DFT results

MgO (R-3m), neutral Li interstitial, under -2.4% of biaxial strain in the (111) plane, 32-atom cell
functional: DFT-PBE
calculated largest energy gap near the Fermi level: 4.779 eV
calculated energy of the lowest unoccupied state relative to the highest occupied state: 0.000 eV
experiment: undoped MgO (Fm-3m): band gap = 7.7 eV (approximate)

InGa$_{5}$N$_{6}$ (P3m1)
functional: PBEsol+D3(BJ)
calculated largest energy gap near the Fermi level: 0.675 eV
calculated energy of the lowest unoccupied state relative to the highest occupied state: 0.675 eV

BaTiO3 (Cmm2), under +2.4% of biaxial strain in the (110) plane
functional: DFT-HSE06
calculated largest energy gap near the Fermi level: 3.240 eV
calculated energy of the lowest unoccupied state relative to the highest occupied state: 3.240 eV
experiment: unstrained BaTiO3 (P4mm): band gap = 3.3 eV

zinc blende AlAs (F$\bar{4}$3m), Hg on the Al site, 1/27 substitution
functional: DFT-HSE06
remark: doubtful: the step to a band edge, which was taken from another method's bands, may not hold here
calculated largest energy gap near the Fermi level: 1.862 eV
calculated energy of the lowest unoccupied state relative to the highest occupied state: 0.026 eV
experiment: undoped AlAs (zincblende, F-43m): band gap = 2.15 eV (300 K, indirect, excitonic gap, photoluminescence)

ordered Mg$_{0.5}$Cd$_{0.25}$Zn$_{0.25}$O (P3m1), neutral O vacancy (next to 3 Cd and 1 Mg), supercell of 32 atoms
functional: HSE06@PBE
calculated largest energy gap near the Fermi level: 2.162 eV
calculated energy of the lowest unoccupied state relative to the highest occupied state: 2.162 eV

NaNO2 (Imm2), neutral O vacancy, 32-atom cell
functional: HSE06@PBE
remark: doubtful
calculated largest energy gap near the Fermi level: 2.462 eV
experiment: undoped NaNO2 (Imm2): optical gap = 3.14 eV (293 K)

ordered Mg$_{0.5}$Zn$_{0.5}$O (P3m1), neutral Mg vacancy (site 2 of 3), supercell of 36 atoms
functional: DFT (LDA)
remark: doubtful: the moment doesn't fit the electron count, so bands are partly filled on this k-mesh
calculated largest energy gap near the Fermi level: 1.833 eV
calculated energy of the lowest unoccupied state relative to the highest occupied state: 0.000 eV
experiment: Mg0.5Zn0.5O (alloy): band gap = 4.5 eV (film)

tetragonal GeS$_{2}$ (I$\bar{4}$2d), neutral Ge vacancy, supercell of 30 atoms
functional: HSE06@PBE
calculated largest energy gap near the Fermi level: 3.212 eV
calculated energy of the lowest unoccupied state relative to the highest occupied state: 3.212 eV
experiment: undoped GeS2 (phase not stated): band gap = 3.4 eV

theta-Al$_{2}$O$_{3}$, F on the O site (site 2 of 3), F doping level: 8.33%
functional: PW91
calculated largest energy gap near the Fermi level: 2.942 eV
calculated energy of the lowest unoccupied state relative to the highest occupied state: 0.061 eV
experiment: undoped Al2O3 (θ, C2/m): band gap = 7.4 eV

Zn3SiGe2N6 (C2/m), neutral Zn vacancy (site 1 of 2), 36-atom cell
functional: DFT (LDA)
calculated largest energy gap near the Fermi level: 1.390 eV
calculated energy of the lowest unoccupied state relative to the highest occupied state: 0.000 eV

CsSb$_{2}$Se$_{4}$ (P$\bar{1}$)
functional: DFT-PBE
calculated largest energy gap near the Fermi level: 0.858 eV
calculated energy of the lowest unoccupied state relative to the highest occupied state: 0.858 eV

Sn3N4 (P31c)
functional: DFT-HSE06
calculated largest energy gap near the Fermi level: 1.567 eV
calculated energy of the lowest unoccupied state relative to the highest occupied state: 1.567 eV
experiment: Sn3N4 (γ, spinel, Fd-3m): band gap = 1.55 eV

Al3Ga5As8 (P1)
functional: MS2
calculated largest energy gap near the Fermi level: 1.146 eV
calculated energy of the lowest unoccupied state relative to the highest occupied state: 1.146 eV

ScIn3O6 (R3), Cd substituting for In (site 3 of 3), 1 in 12
functional: DFT-PBE
calculated largest energy gap near the Fermi level: 2.172 eV
calculated energy of the lowest unoccupied state relative to the highest occupied state: 0.000 eV

ZrGeO$_{4}$ (Cmmm)
functional: HSE06@PBE
calculated largest energy gap near the Fermi level: 3.225 eV
calculated energy of the lowest unoccupied state relative to the highest occupied state: 3.225 eV

K2AgAs (Cmcm), Sn substituting for As, 12.5% Sn
functional: DFT-PBEsol
calculated largest energy gap near the Fermi level: 0.594 eV
calculated energy of the lowest unoccupied state relative to the highest occupied state: 0.061 eV